Simulation summary

We ran PET-MAD-S 1.6 (machine-learned potential) on rhombohedral ordered Mg0.2Cd0.2Zn0.6Se (space group R3m) (remark: without LO-TO splitting) and found that its top zone-centre optical mode is 326 cm^-1.
When orthorhombic Ta-Nb-Mn-Fe compound Ta4Nb4MnFe (space group Cmmm) (+0.8% strain applied along the [010] axis) is calculated with MACE-MPA-0 (machine-learned potential) (remark: without LO-TO splitting), the top zone-centre optical mode is 245 cm^-1.
When rhombohedral ordered Cd0.8Hg0.2Se (space group R3m) is calculated with HSE06 hybrid DFT (remark: without LO-TO splitting), the top zone-centre optical mode is 197 cm^-1.
When rhombohedral palladium nickel germanide (PdNi2Ge4) (space group R-3m) (biaxially strained by +4.5% in the (0001) plane) is calculated with DFT (PBEsol) (remark: without LO-TO splitting), the top zone-centre optical mode is 270 cm^-1.